formula, space group, system, theory, result
TiTa3Mo4, P4/mmm, "neutral Mo-on-Ti antisite, 32-atom cell, from the pure elements", r²SCAN, formation energy E_f -0.29 eV
MnRh3Ga2, P-3m1, "(11-20) surface plane, t_film = 4.2 Å", HSEsol, density of states within about 0.2 eV of the Fermi energy 0.349 states/eV per atom; spin polarisation near the Fermi level -15.87 %; maximum site-projected spin moment 4.281 μB
BaIr2, P4332, "(001) surface plane, t_film = 5.0 Å", r²SCAN, E_surf 1.41 J m-2
B8 aluminium phosphide, -, "(10-10) surface plane, t_film = 18.6 Å", r2SCAN+rVV10, density of states within about 0.2 eV of the Fermi energy 0.150 states/eV per atom
CaAl3Ge, P1, "Y_Ca, 1 out of 5", GAM, density of states within about 0.4 eV of the Fermi energy 0.423 states/eV per atom
CoCu8, I4/mmm, -, PBEsol+DMFT, long-time d-shell moment in the paramagnet (maximum over sites) 1.124 μB; maximum equal-time d-shell moment 1.625 μB; QP mass enhancement 2.562
NaHgSe, C2/m, "neutral Na-on-Hg antisite, 24-atom cell", HSE, calculated ε(lowest unoccupied) − ε(highest occupied) 0.964 eV; net magnetic moment of the simulation cell (spin only) 1 μB; maximum site-projected spin moment 0.325 μB
CuGaSnSiO6, R3, -, GGA-PBEsol, formation energy -1.79 eV/atom